Calculated properties

Calculations on the exchange reaction MoOF<sub>4</sub>(g) + BCl<sub>3</sub>(g) → MoOClF<sub>3</sub>(g) + BCl<sub>2</sub>F(g) with PW6B95-D3(BJ)//ωB97X-D3(BJ) (remark: not checked against measurements) yield a H(TS) − ΣH(isolated starting reactants) at 298 K for step 1 of 2 on the singlet path of 6.2 kJ/mol.
Calculations on an In atom (bonded to 5 O; 2.96 Å from the defect) at an O vacancy holding one H (charge +1; as H on metal; the missing O was bonded to 3 In; nearest metals In at 2.1 Å, In at 2.2 Å, In at 2.2 Å, In at 3.0 Å and In at 3.5 Å) in amorphous 4:1:1 indium-gallium-zinc oxide with HSE06 on r²SCAN geometries (remark: such values missed their lab check, which had only other elements; a learned potential made the glass) yield a ¹¹⁵In NMR quadrupolar coupling parameter C_Q of -175 MHz.
With HSE06 on r²SCAN geometries, we obtain for a Ga atom (bonded to 5 O; 3.78 Å from the defect) at an O vacancy holding one H (charge -1; as H on metal; the missing O was bonded to 1 In, 1 Ga and 1 Zn; nearest metals Ga at 1.7 Å, In at 2.0 Å, Zn at 2.2 Å, Ga at 3.2 Å and Ga at 3.7 Å) in amorphous 1:4:1 indium-gallium-zinc oxide (remark: such values missed their lab check; a learned potential made the glass; metals trap two of the electrons, and in HSE06 such forms are almost never as stable as charge +1) a ⁷¹Ga quadrupole coupling constant (C_Q) of 11.1 MHz.
With rev-vdW-DF2, we obtain for the reaction RhCl(CO)2* → Rh(CO)2* + Cl* on Rh(100) (remark: it probably has a faster way to split) a breaking Rh-Cl bond distance at the TS of 3.14 Å, an imaginary frequency of the transition state (magnitude, rigid slab) of 27 cm⁻¹, a net atomic Bader charges summed over the adsorbate in the transition state of -0.64 e and a ZPE correction to the forward barrier of -0.01 eV.
With DFT (r2SCAN), we obtain for moly disilicide in P6<sub>2</sub>22, no. 180 (C40 structure, uniaxial tension along [0001], all other stress components relaxed) (remark: treated as a metal, though r2SCAN gives it a small gap; past the first instability in r2SCAN) a length of the most stretched Si–Si bond at 30% tensile strain of 3.121 Å and a length of the most stretched Si–Si bond at 32.5% tensile strain of 3.171 Å.
With hybrid DFT (HSE06), we obtain for Fe on Ga's site next to Ge on Ga's site in beta-Ga2O3 in C2/m (charge +1, spin 5/2, on the Ga site with 4 O at a mean 1.84 Å and the Ga site with 6 O at a mean 2.00 Å, about C1 symmetry, nucleus: Ge with 4 O at 1.75 to 1.77 Å, part of the defect, 3.51 Å from the atom with the most spin) (remark: the isotropic part lacks core polarization) an isotropic ⁷³Ge hyperfine constant of -0.34 MHz and a ⁷³Ge anisotropic hf coupling A<sub>aniso</sub> (A∥ = A<sub>iso</sub> + 2A_aniso) of -0.06 MHz.
Calculations on a neutral Ru monovacancy (VRu) in ruthenium monoaluminide in Pm-3m, no. 221 (chemical-potential range limited by precipitation of the pure elements or by vacancies forming spontaneously, without other compounds as competing phases) with PBEsol on r²SCAN geometries (remark: not checked against measurements) yield a Ru-rich formation energy of 1.76 eV and an Al-rich formation energy of 0.51 eV.
Calculations on an O atom (bonded to 1 Ga and 3 Zn; 3.38 Å from the defect) at interstitial H (charge +1; as a hydroxyl; nearest metals Ga at 2.5 Å, Ga at 2.6 Å, Ga at 2.6 Å, Zn at 2.7 Å and In at 2.8 Å) in amorphous 2:3:1 indium-gallium-zinc oxide with DFT (r2SCAN) (remark: such values missed their lab check; a learned potential made the glass) yield a ¹⁷O QCC (C_Q) of -1.34 MHz and a η<sub>Q</sub> of 0.51.
With HISS, we obtain for an O vacancy with added NH near the interface of SiO2 on the polar faces of GaN (interface 1 between GaN (Ga face, (0001)) and amorphous SiO<sub>2</sub>, 0.7 Å into the SiO<sub>2</sub>) (remark: one site in one model; the same calculation in HSE06 missed its lab check) a (+2/+1) charge transition level above the VBM of GaN of 0.34 eV and a (+1/0) charge transition level above the VBM of GaN of 0.64 eV.
With DFT (r2SCAN), we obtain for an O atom (bonded to 1 In and 2 Ga; 3.18 Å from the defect) at an O vacancy holding one H (charge +1; as H on metal; the missing O was bonded to 1 In and 2 Ga; nearest metals Ga at 1.9 Å, Ga at 2.2 Å, In at 2.8 Å, In at 3.4 Å and In at 3.5 Å) in amorphous 3:1:1 indium-gallium-zinc oxide (remark: not checked against measurements; a learned potential made the glass; without the cell's charged background, about 0.2 eV higher per unit of positive charge; with the core hole its sign may differ) an O 1s binding energy shift in the initial-state approximation, relative to the O mean in the pristine film of 0.28 eV and an O 1s binding energy shift without final-state effects, relative to the same atom in the absence of the defect of 0.02 eV.
Calculations on a complex of a N atom occupying an O lattice site and a P atom occupying a Si lattice site (NO–PSi) in zirconium orthosilicate in I4<sub>1</sub>/amd, no. 141 (charge -1, spin 1/2, about C1 symmetry, nucleus: O with 1 Si at 1.61 Å and 2 Zr at 2.19 to 2.21 Å, 2.21 Å from the atom with the most spin) with hybrid DFT (HSE06) (remark: this charge is never the stable one; the sign means little, as η is near 1) yield a ¹⁷O quadrupole coupling constant of -2.71 MHz and a quadrupolar asymmetry parameter η<sub>Q</sub> of 0.93.
With DD-PBE0 on HSE06 geometries, we obtain for Zn on Si's site in 3C-SiC in F-43m (3C polytype, charge +1, spin 3/2, about Td symmetry, nucleus: Zn with 4 C at 2.07 Å, part of the defect, 2.07 Å from the atom with the most spin) a C<sub>Q</sub>(⁶⁷Zn) of 0.00 MHz and an integrated spin magnetization in the atom's Voronoi volume of 0.226 electrons.
With DFT (r2SCAN), we obtain for Sn substituting for Ir at the Σ5 (310)[001] symmetric tilt grain boundary in CsCl-type IrAl (one solute atom per 0.85 nm²) (remark: not checked against measurements) a min E<sub>seg</sub> vs. substitutional solute in bulk IrAl (E<sub>seg</sub> < 0: segregation favored) of -2.91 eV.
Calculations on the reaction MoH2(NH3)Cp2* → MoH(NH3)Cp2* + H* on Mo/N-terminated β-Mo2N(001) with harmonic transition-state theory on rev-vdW-DF2 (remark: this method missed its lab check on barriers; an adsorbate's ring lies on the surface, and has nearly left its metal; the barrier may be far too high, as the path may not begin at the reactant's lowest pose) yield a log10(k<sub>1</sub>/s⁻¹), forward step, T = 200 °C of 5.1, a log10(k<sub>1</sub>/s⁻¹), forward step, T = 300 °C of 6.7, a log10(k<sub>1</sub>/s⁻¹), forward step, T = 400 °C of 7.9 and a log10 of the reverse rate coefficient in s⁻¹ per surface site at 300 °C, for unit coverages of the reacting species of 7.3.
Calculations on hydrolytic cleavage of the gallium–nitrogen bond of the GaN model compound Ga(OH)F(H<sub>2</sub>O)-NHGa(OH)<sub>2</sub>(H<sub>2</sub>O) by H2O in an aqueous medium (extra explicit H2O: 3, medium: pure water, reaction: hydrolysis) with PBE0-D3(BJ)/SMD//B3LYP-D4 (remark: this method missed its lab check; includes the metal's uptake of water; the metal may hold too few waters; forms with a further bridge, which can be much lower, were left out) yield a G(reactant complex) − G(separated reactants) at 25 °C of -12.5 kJ/mol, a G(TS) − ΣG(isolated reactants) for Ga–N bond cleavage at 25 °C of 46.6 kJ/mol and a Gibbs free energy change from the separated reactants to the product complex at 25 °C of -25.1 kJ/mol.
With r²SCAN + one-dimensional multiphonon theory with HSE06 coupling, we obtain for Se at a substitutional site (SeC) in carbon in Fd-3m, no. 227 (μ<sub>tot</sub>(q = -1) = 1 μB, μ<sub>tot</sub>(q = -2) = 0 μB, q = -1 in a metastable atomic configuration) (remark: such values missed their lab check badly, and real capture can be far faster) an electron capture cross section by direct multiphonon emission at 300 K for the defect in charge state -1 of 1.2e-20 cm².
With optB88-vdW//rev-vdW-DF2, we obtain for the decomposition of *Al(CH<sub>3</sub>)<sub>3</sub> to *Al(CH<sub>3</sub>)<sub>2</sub> and *CH<sub>3</sub> on (CH<sub>3</sub>)<sub>3</sub>CN-modified Mo(110) ((CH<sub>3</sub>)<sub>3</sub>CN coverage 2.9 nm⁻²) (1.75 nm² of surface per periodic cell) (remark: the same calculation in rev-vdW-DF2 missed its lab check on clean surfaces' barriers; any barrier to entering the layer is left out) an apparent activation energy relative to the gas-phase reactant of -0.48 eV.
Calculations on the band of the antisymmetric deformation of GeH3 bonded to Si (mixed with the antisymmetric deformation of GeH3 bonded to Ge; 2 modes per cell) at the reacting site after the step Ge2H6(g) → GeH3* + GeH3* (at two bonded surface atoms (bare Si and bare Ge)) on Si(110) covered with hydrogen except at the reacting site (cell covering 1.3 square nanometres) with DFT (PBEsol) (remark: not checked against measurements; the product may have lower forms; rough, from few k-points) yield an in-plane IR intensity per cell (x + y) of 75 km/mol.
With DFT (r2SCAN), we obtain for Be on Ga's site at the threading edge (a-type) dislocation in GaN in P63mc (Burgers vector 1/3⟨11-20⟩, line along [0001], glide plane (1-100), core structure: 5/7 ring, one defect per 10.4 Å of line) a shortest interatomic distance to Be at the core in charge state +1 of 1.64 Å, a Löwdin atomic charge of Be at the dislocation core (defect charge state +1) of 1.55 e, a lowest-energy site to core center distance (q = +1) of 1.4 Å and an excess Voronoi volume of its most stable site in the clean dislocation core, for charge state +1 of 12.8 %.
Calculations on substitutional N on the O site in amorphous Ga-Zn-O (Ga:Zn = 1:1) with HISS (remark: a learned potential made the glass; not checked against measurements, and a related check on crystals missed) yield a σ[ε(+1/-1)], site-to-site of 0.32 eV and a site-to-site spread (1σ) in the (+1/-1) defect level position above E<sub>v</sub> of 0.28 eV.
With transition-state theory with Eckart tunneling on CCSD(T)//ωB97X-D3(BJ), we obtain for the gas-phase proton-transfer reaction Mo(NH<sub>2</sub>)<sub>2</sub>F<sub>4</sub> + NH<sub>3</sub> → Mo(NH<sub>2</sub>)<sub>3</sub>F<sub>3</sub> + HF (remark: the same calculation in ωB97M-V missed its lab check on rates; its basis overbinds saddles with such heavy atoms, so the barrier is probably too low) a common logarithm of the high-pressure limiting rate coefficient in cm³ molecule⁻¹ s⁻¹ at 100 °C of -21.4, a common logarithm of the high-pressure limiting rate coefficient in cm³ molecule⁻¹ s⁻¹ at 200 °C of -19.8, a common logarithm of the high-pressure limiting rate coefficient in cm³ molecule⁻¹ s⁻¹ at 300 °C of -18.7 and a common logarithm of the high-pressure limiting rate coefficient in cm³ molecule⁻¹ s⁻¹ at 400 °C of -18.0.
With PBEsol on r²SCAN+rVV10 geometries, we obtain for a wurtzite-structured Al<sub>0.86</sub>B<sub>0.14</sub>N(0001) thin film with ruthenium (0001) top and bottom electrodes shorted together (thickness: 8 cation planes, alloy ordering: zigzag chains of the minority cation, electrodes: hcp Ru strained to the film, domain state: single) (remark: the same calculation in HSE06 missed its lab check; an interface reacted) an E<sub>C</sub> − E<sub>F</sub> at the interface that the polarisation points away from of 2.45 eV, an electron barrier height for polarization directed toward the interface of 3.08 eV, a hole injection barrier at the electrode from which the polarization points away of 2.04 eV and a hole injection barrier at the electrode to which the polarization points of 1.41 eV.
Calculations on an ordered monolayer of the carboxylic acid C13H26O2 (R-COOH → RCOO* + H*, R = dodecyl, H* on a surface anion) on pristine (110) surface of rutile SnO<sub>2</sub> (Γ = 3.11 molecules nm⁻², 2/cell) with r²SCAN+rVV10 on rev-vdW-DF2 geometries (remark: not checked against measurements; sensitive to the slab's thickness) yield a monolayer formation energy per molecule from the uncoated substrate and the vapor (negative values favorable) of -3.56 eV.
With LDA + Kubo-Greenwood on PBEsol geometries, we obtain for randomly located aluminum vacancy defects (V_Al) in triniobium aluminide in Pm-3n, no. 223 (c = 6.2/100 per lattice site, or 25% relative to Al sites only, static ions, directional average) (remark: the lattice partly rebuilt itself on relaxing; not fully relaxed) a ρ<sub>0</sub> of 80.8 uOhm cm and a residual resistivity per unit defect concentration of 13 μΩ cm per % of sites.
With dielectric-dependent range-separated hybrid r²SCAN, we obtain for Al_ads on free-standing monolayer puckered GeS (remark: the defect holds the carrier little better than the perfect sheet does; such values missed their lab check) a trap level E<sub>t</sub> − E<sub>v</sub> (2+/+) of 0.02 eV, a trap depth E<sub>c</sub> − E<sub>t</sub> (2+/+) of 3.44 eV and a (+2/+1) charge transition level relative to the vacuum level of -6.13 eV.
With transition-state theory on RPBE//r²SCAN+rVV10, we obtain for the reaction C2H5* + H* → C2H6(g) (recombinative desorption) at two bonded surface atoms (Ga-C2H5 and As-H) on otherwise clean GaAs(110) (1.35 nm² cell) (remark: r2SCAN+rVV10 missed its lab check on barriers; a higher saddle may lie on the way) a log10 of the rate coefficient for crossing the barrier, in s⁻¹, at 400 °C of 2.6, a log10 of the rate coefficient for crossing the barrier, in s⁻¹, at 550 °C of 4.5 and a log10 of the rate coefficient for crossing the barrier, in s⁻¹, at 700 °C of 5.8.
Calculations on a complex of a W atom occupying an In lattice site and an O self-interstitial (W<sub>In</sub>–O<sub>i</sub>) in indium gallium zinc oxide in P2/m, no. 10 (cation-ordered model, 6-fold O-coordinated In site, mean neighbour distance 2.19 Å, spin moment 1 μB at charge +2 and 0 μB at charge +1, higher-energy local minimum at charge +2) with DD-r²SCAN (remark: one charge is never the lowest (negative U); such values missed their lab check) yield a ΔE<sub>rel</sub> at q = +2, initial geometry q = +1 of 1.42 eV, a Huang–Rhys factor S for relaxation in charge state +2 from the geometry of charge state +1 of 69, an energy of the effective phonon mode at charge +2, 1D configuration coordinate for the +2/+1 transition of 18 meV, a ΔE<sub>rel</sub> at q = +1, initial geometry q = +2 of 1.80 eV, a Huang–Rhys factor S for relaxation in charge state +1 from the geometry of charge state +2 of 72 and an energy of the effective phonon mode at charge +1, 1D configuration coordinate for the +2/+1 transition of 22 meV.
With DFT (r2SCAN), we obtain for an extra Co atom in amorphous AlN (charge 0, mean over cells) (remark: a learned potential made the glass) an atoms-in-molecules charge of Co at the migration TS of -0.32 e, a M<sub>tot</sub> at the migration TS of 1 μB, a d<sub>min</sub>(Co–X), X = any atom, migration saddle point of 1.79 Å and a network deformation energy of the glass in the activated state of the diffusion hop of 2.81 eV.
Calculations on La on Al's site next to a vacancy of Al in alpha-Al2O3 in R-3c (charge -3) with DFT (r2SCAN) (remark: such values missed their lab check) yield an initial-state O 1s BE shift vs. pristine bulk (one atom, 4.5 Å from defect center) of -2.12 eV and an initial-state O 1s BE shift vs. pristine bulk (one atom, 4.7 Å from defect center) of -1.30 eV.
Calculations on Ni on B's site in BN in F-43m (charge +1, spin 1, about Cs symmetry, nucleus: N with 3 B at 1.55 to 1.56 Å and 1 Ni at 1.77 Å, 1.77 Å from the atom with the most spin) with hybrid DFT (HSE06) yield a ¹⁴N isotropic hyperfine coupling constant of 0.90 MHz, a nitrogen-14 anisotropic hyperfine parameter (A∥ − a)/2 of -3.40 MHz, an e²Qq/h (¹⁴N) of 3.26 MHz, a quadrupolar asymmetry parameter η<sub>Q</sub> of 0.01, an integrated spin magnetization in the atom's Voronoi volume of -0.090 electrons and a spin-up minus spin-down s occupation in the atom's PAW sphere of -0.001 electrons.
Calculations on a Sb atom occupying an Al lattice site (SbAl) in rhombohedral lanthanum aluminum oxide (overall spin moment 1 μB when the defect charge is +1, 0 μB when it is 0) with DFT (r2SCAN) (remark: one charge is never the lowest (negative U); from an extrapolated curve; such values missed their lab check) yield a ΔE<sub>rel</sub> at q = 0, initial geometry q = +1 of 1.82 eV and a Huang–Rhys factor S for relaxation in charge state 0 from the geometry of charge state +1 of 46.
With DFT (r2SCAN), we obtain for Zr on Ge's site next to a vacancy of Ge in rutile GeO2 in P42/mnm (in the lowest form on its migration path) (remark: a rival form or path lies close; not checked against measurements) a relaxation volume in charge state -4 with the Fermi level at the valence band maximum of 21.9 Å^3 and a charge-state -4 relaxation volume, Fermi level pinned to the conduction band edge of -11.0 Å^3.